DFT results

gas-phase EI fragmentation PtO(OH)2 + e⁻ → [Pt(OH)2]⁺ + O + 2e⁻ by CCSD(T)//ωB97X-D3(BJ) (remark: not checked against measurements; some of this molecule's thresholds have a large triples correction; a ground state's spin is unsure) => 0 K thermochemical threshold energy 12.78 eV
wurtzite ZnO [P63mc], interstitial H, in the lowest form on its migration path by r2SCAN meta-GGA (remark: a rival form or path lies close; not checked against measurements) => lowest diagonal component of the elastic dipole tensor in its principal axes, for charge state +1 and a Fermi level at the valence band edge (positive if it swells the crystal) 8.6 eV, intermediate principal double-force moment of the defect (elastic dipole, positive = expansive), charge +1, Fermi level at the top of the valence band 9.0 eV, P_max(q = +1, EF = E_VBM), largest eigenvalue of the elastic dipole tensor (positive = expansion) 9.0 eV
elementary step Hf(NH2)(HI)I2* → Hf(NH2)I2* + HI* on HfN(100) with mixed Hf/N termination by harmonic transition-state theory on optB88-vdW//rev-vdW-DF2 (remark: the same calculation in rev-vdW-DF2 missed its lab check on barriers; the program warned about an electronic state; freeing the products takes more than this barrier; a reactant or product has no intact minimum) => log10 of the forward rate constant in s⁻¹ at 200 °C 10.7, log10 of the forward rate constant in s⁻¹ at 300 °C 11.0, log10 of the forward rate constant in s⁻¹ at 400 °C 11.2
surface reaction RhF6(ads) + AlCl3(ads) → RhF5(ads) + AlCl3F(ads) on Al/Rh-terminated RhAl(110) by RPBE//rev-vdW-DF2 (remark: this method puts whole depositions too far uphill) => reaction energy with each species adsorbed separately -3.69 eV
Ir(111) surface carrying 3.9 adsorbed nitrogen atoms per nm², with no termination before adsorption, 0.76 nm² supercell by r2SCAN+rVV10 => mean Bader charge before modification of surface Ir bonded to 1 N of the added atoms -0.07 e, mean net atomic charge (Bader) after modification, surface Ir with 1 added N neighbors 0.22 e, mean interatomic distance, prior to modification, along the Ir–Ir back bonds that stay intact, for surface Ir binding 1 added N 2.699 angstrom, mean bond distance from surface Ir carrying 1 added N to its back-bonded Ir neighbours, intact bonds, after modification 2.729 angstrom
quartz (silica) [P3221, trigonal], pair made of an oxygen self-interstitial and zirconium at the silicon position, charge +2, spin 1, about C1 symmetry, nucleus: Zr with 5 O at 1.89 to 2.36 Å, part of the defect, 3.45 Å from the atom with the most spin by DD-PBE0 on HSE06 geometries (remark: the sign means little, as η is near 1) => ⁹¹Zr quadrupole coupling constant CQ 31.3 MHz
HZO [Pc, monoclinic], iron interstitial migration, an ordered alloy, path: the lowest for long-range travel along one line, charge 0 by HSE06 hybrid DFT (remark: not checked against measurements) => activation barrier for hopping 1.75 eV
amorphous In-Ga-Zn-O (In:Ga:Zn = 1:1:2), In atom (neighbours O at 2.01, 2.10, 2.21, 2.23 and 2.28 Å; nearest metal Zn at 3.01 Å; 2.24 Å from the defect) at an O vacancy (charge +1; the missing O was bonded to 1 In, 1 Ga and 2 Zn; nearest metals Zn at 1.9 Å, Zn at 1.9 Å, In at 2.2 Å, Ga at 2.9 Å and Ga at 3.6 Å) by LAK on r2SCAN geometries (remark: not checked against measurements; a learned potential made the glass; it may ionize in a larger cell; the isotropic part lacks core polarization; this form is never the stable one in HSE06) => A_iso(¹¹⁵In) 113 MHz, weakest principal hyperfine coupling to the indium-115 nucleus 92.0 MHz, A_mid(¹¹⁵In) (hyperfine principal value of intermediate magnitude) 98.0 MHz, ¹¹⁵In HFCC (largest-magnitude principal component) 149 MHz
substrate-free HfO2 film 4 cation layers thick, cut parallel to the (001) plane of the tetragonal P42/nmc crystal, 2 adsorbed H2O per face per 25 Å² surface unit cell, indices based on a 3.6 × 3.6 × 5.2 Å unit cell by r2SCAN+rVV10 (remark: not checked against measurements; the film left that phase as it relaxed, and what it became depends on the search) => mean d(M–O_2c) at the surface 2.01 angstrom, Bader partial charge averaged over surface oxygen atoms bridging 2 cations -1.26 e, mean d(M–O_3c) at the surface 2.12 angstrom, Bader partial charge averaged over surface oxygen atoms bridging 3 cations -1.34 e, mean bond distance from surface OH to its 2 neighbouring cations 2.19 angstrom, average Bader charge of surface OH bonded to 2 cations -0.70 e
the gas-phase dissociative electron attachment e⁻ + SnF(OH)2 → Sn(OH)2 + F⁻ by r2SCAN-D4//ωB97X-D3(BJ) (remark: not checked against measurements) => 0 K thermochemical threshold energy -0.21 eV
reaction of adsorbed MoO2F2 with adsorbed Si(CH3)3 to form adsorbed MoO2F and SiF(CH3)3 on Mo(110) by harmonic transition-state theory on optB88-vdW//rev-vdW-DF2 (remark: the same calculation in rev-vdW-DF2 missed its lab check on barriers; only an estimate, as no saddle converged; further bonds break past the saddle) => log₁₀(k_−1/s⁻¹), reverse step, per site with θ = 1 for each reacting adsorbate, T = 300 °C -0.2
cobalt disilicide, open step edge parallel to [11-2] between (111) terraces, fluorite-type, no reconstruction, one-trilayer-high step from the (375) vicinal surface, 9.4 Å wide terraces with full Si-Co-Si termination, edge termination ranked third in stability by PBEsol at the midpoint of the chemical potential range, minimum coordination number 4 (on Co), Si-deficient by 1 atom per period with respect to the crystal and its terraces by RPBE on rescaled PBEsol geometries (remark: the same calculation in r2SCAN+rVV10 missed its lab check) => step energy per repeat unit at the midpoint of the pure-element chemical potential limits 1687 meV, step formation energy β per unit length (chemical potentials halfway between the elemental limits) 255.9 meV/Å, E_step per period (Co-rich, μ_Co = μ of pure Co) 1370 meV, E_step per period (Si-rich, μ_Si = μ of pure Si) 2005 meV
a-Al2O3 with 7.2 F/nm², reaction Al(CH3)3* → Al vacancy + Al(CH3)3(g) at a top Al atom (originally bonded to 2 O and 2 F), 1.11 nm² supercell by ωB97M-V//r2SCAN+rVV10 (remark: not checked against measurements; a state may be metastable; one patch of a glass that a learned potential made; the surface is metastable, as it has a lower form) => desorption energy of the volatile etch product 1.50 eV
initially bare AlN(10-10), after adsorbing 6.5 HCl per nm², removal of one surface atom as AlCl3(g), 0.93 nm² cell by HSE06//r2SCAN+rVV10 (remark: not checked against measurements; an upper bound) => lowest removal energy found among the sites, with any ligands supplied by the surface 5.60 eV
tantalum carbide [Fm-3m, cubic], silicon diffusing by the vacancy mechanism, substitutional on the C site, paired with V_C by r2SCAN meta-GGA => silicon Bader net charge in the minimum-energy state -0.99 e, magnetic moment of Si in the lowest-energy state 0.0 μ_B, relaxation volume Ω_rel of the lowest-energy state 8.6 Å^3, shortest Si-Ta distance in the lowest-energy state 2.36 angstrom
gas-phase fragmentation of the GeCl3(NSi2H6)⁻ anion to GeCl3⁻ and neutral NSi2H6 by ωB97M-V//ωB97X-D3(BJ) (remark: not checked against measurements) => dissociation energy at 0 K 1.64 eV
a-TiO2 with a surface OH coverage of 4.1 per nm², reaction O-H* + Ti(NMe2)4 → O-Ti(NMe2)3* + HNMe2 (Ti(NMe2)4 = tetrakis(dimethylamido)titanium) at a full inhibitor layer of acetic acid (bound by AcOH + OH* → C2H3O2* + H2O; 4.1 per nm²), less one molecule per cell,, surface cell area 1.46 nm² by r2SCAN+rVV10 (remark: not checked against measurements; one patch of a glass that a learned potential made) => reaction energy to the adsorbed products, relative to the separated reactants -2.23 eV, energy of the separated products relative to the separated reactants -1.66 eV
amorphous In-Zn-O with In:Zn = 1:5, O atom (of those within 4 Å) whose 1s level changes most at an O vacancy (charge 0) by r2SCAN meta-GGA (remark: such values missed their lab check; a learned potential made the glass; some sites may ionize in a larger cell) => 8-site mean of the magnitude of C_Q = eQV_zz/h for O-17 2.75 MHz, unsigned ¹⁷O QCC (C_Q), min. over 8 sites 1.32 MHz, maximum absolute nuclear quadrupole coupling constant C_Q of oxygen-17 among 8 sites 4.25 MHz, ¹⁷O NQCC (C_Q) magnitude scatter (1σ, N = 8 sites) 1.06 MHz, mean magnitude of the ¹⁷O quadrupolar coupling constant C_Q over the 3 sites coordinated by 1 In and 3 Zn 3.29 MHz, size of the quadrupole coupling C_Q of ¹⁷O (mean over the 3 sites where it's bonded to 4 Zn) 2.22 MHz
SiO2 on 4H-SiC(1-100), Si atom (bonded to 4 C at 1.88 to 1.89 Å; 6.4 Å into the 4H-SiC from the interface) in a stack by PBEsol ΔSCF on HSE06 geometries (remark: atoms' shifts narrowly missed their lab check; one small model of the interface; the frozen core made Si's shifts 12% too large in test molecules) => silicon 2p binding energy minus its average over the interior of the 4H-SiC 0.00 eV, Si 2p binding energy shift due to initial-state effects, relative to the average inside the 4H-SiC 0.00 eV, core-hole screening contribution to the Si 2p shift with respect to the average line in the interior of the 4H-SiC 0.00 eV
isolated neutral He–Sr diatomic system, lowest-energy electronic solution found, vs. two non-interacting atoms by scalar-relativistic r2SCAN (remark: not checked against measurements) => pair interaction energy at an interatomic distance of 0.3 Å 683.7 eV, pair interaction energy at an interatomic distance of 0.35 Å 495.6 eV, pair interaction energy at an interatomic distance of 0.4 Å 368.5 eV, pair interaction energy at an interatomic distance of 0.45 Å 277.2 eV, pair interaction energy at an interatomic distance of 0.5 Å 210.4 eV, pair interaction energy at an interatomic distance of 0.6 Å 125.2 eV
monoclinic zirconia, copper in an interstitial position, in the lowest-energy configuration along its migration path by GGA-PBEsol (remark: a rival form or path lies close; not checked against measurements) => charge-state +2 relaxation volume, Fermi level pinned to the valence band edge 6.3 Å^3, trace of the relaxation volume tensor for q = +2, EF at the CBM 8.2 Å^3
a-InGaZnO4, O atom (bonded to 3 In and 1 Ga; 2.68 Å from the defect) at an O vacancy holding one H (charge -1; as H on metal; the missing O was bonded to 1 In and 3 Ga; nearest metals Ga at 2.0 Å, Ga at 2.2 Å, Ga at 2.5 Å, In at 2.5 Å and In at 2.9 Å) by r2SCAN meta-GGA (remark: not checked against measurements; a learned potential made the glass; metals trap two of the electrons, and in HSE06 such forms are almost never as stable as charge +1; without the cell's charged background, about 0.2 eV higher per unit of positive charge; with the core hole its sign may differ) => initial-state chemical shift of the O 1s binding energy from its mean in the defect-free film -0.14 eV, initial-state ΔBE(O 1s) vs. the same atom without the defect -0.23 eV
the reaction SiCl3* → SiCl2* + Cl* on Si-terminated NiSi2(111) by rev-vdW-DF2 (remark: not checked against measurements) => reaction energy with each species adsorbed separately 0.07 eV
copper(I) phosphide [P-3m1, trigonal], at the r2SCAN equilibrium geometry by r2SCAN + Boltzmann transport with a constant mean free path (remark: this method missed its lab check; the lattice has imaginary phonons at 295 K in one or more functionals; a component's sign depends on the scattering that is assumed) => weak-field ordinary Hall coefficient at 295 K with the magnetic field along the a axis 0.545 ×10⁻¹⁰ m³/C, 295 K low-field ordinary Hall coefficient (B along c, electrons negative, holes positive) 3.77 ×10⁻¹⁰ m³/C, low-field ordinary Hall constant at 295 K, averaged over field directions (positive if hole-like) 1.62 ×10⁻¹⁰ m³/C
the aqueous cleavage of the Si-N bond of Si(NH2)3-N(SiH3)2 (a cluster model of silicon nitride) by H2SO4, 3 further explicit waters, etchant at 1 mol/L, its parts already together, associative path by ωB97M-V/SMD//B3LYP-D4 (remark: this method missed its lab check) => reactant-complex free energy at 25 °C, referenced to the free reactants -27.6 kJ/mol, Gibbs free energy change at 25 °C from the separated reactants to transition state 1 (Si-O bond-forming step) -16.2 kJ/mol, free energy of intermediate 1 (adduct) at 25 °C with respect to the separated reactants -40.5 kJ/mol, ΔG of the second intermediate vs. separated reactants (adduct, 25 °C) -91.6 kJ/mol, G_rel of the 3rd TS (H transfer, T = 25 °C, zero at separated reactants) -85.7 kJ/mol, relative Gibbs energy of intermediate 3 (adduct, 25 °C, separated reactants = 0) -87.2 kJ/mol
rhodium silicide [Pnma, orthorhombic], paired Rh and Si vacancies by RPBE (remark: the same calculation in r2SCAN missed its lab check on diffusion in compounds) => defect formation energy (effective), E_f^eff, for the on-stoichiometry crystal at 300 °C 3.09 eV
gaseous SbCl, name: antimony monochloride by ωB97X-D3(BJ) => distance between Sb and Cl 2.327 angstrom
gaseous HCOOH, name: formic acid by binary-encounter-Bethe (BEB) theory on Hartree-Fock orbitals with an ωB97M-V threshold (remark: not checked against measurements) => Maxwell-averaged electron ionisation rate coefficient ⟨σv⟩ at Te = 2 eV 4.1e-17 m³/s, Maxwell-averaged electron ionisation rate coefficient ⟨σv⟩ at Te = 3 eV 4.4e-16 m³/s, Maxwell-averaged electron ionisation rate coefficient ⟨σv⟩ at Te = 5 eV 3.7e-15 m³/s, Maxwell-averaged electron ionisation rate coefficient ⟨σv⟩ at Te = 10 eV 2.4e-14 m³/s
gaseous VI, name: vanadium monoiodide by PBE0-D3(BJ)//ωB97X-D3(BJ) (remark: not checked against measurements; not a one-electron transition, so may not be a spectrum's first strong band) => VIE 7.36 eV
amorphous silicon oxycarbide with 9% C and no H (modelled as Si42C10O64), reaction Si-O + HF → Si-F + H-O of one molecule with one Si-O bond, at one 1.6 Å bond picked as typical, with the attacked Si bonded to 3 O and 1 C, and the leaving O to 2 Si at an angle of 131° to the bond by PBE0-D3(BJ) on r2SCAN+rVV10 geometries (remark: the same calculation in r2SCAN+rVV10 missed its lab check on reaction energies; the glass is a bond-switching model; the attacked bond doesn't fully break) => energy change on reaction, starting from the free gas and the gas-free glass (negative when favoured) 0.72 eV
gaseous CBrI3, name: bromotriiodomethane by ωB97M-V//ωB97X-D3(BJ) => I 5p character of the excess-electron orbital in the relaxed anion 55 %, C 2s character of the excess-electron orbital in the relaxed anion 18 %, C 2p character of the excess-electron orbital in the relaxed anion 16 %, Br 4p character of the excess-electron orbital in the relaxed anion 6 %, root-mean-square radius of the excess electron's orbital at the optimized anion geometry 2.4 angstrom
elementary step H2* + I* → HI* + H* on Al3Ti(110) with Al termination by rev-vdW-DF2 => H–H distance at the transition state (breaking bond) 2.23 angstrom, H–I distance in the transition state, forming bond 1.66 angstrom, absolute value of the transition-state imaginary frequency, frozen slab 121 cm^-1, transition-state net Bader charge of the adsorbate -0.90 e, zero-point energy correction to the forward activation energy -0.02 eV